CuAu-ordered In0.5Ga0.5Sb (P-4m2, no. 115); PET-MAD-S 1.6 (machine-learned potential); bulk modulus 44 GPa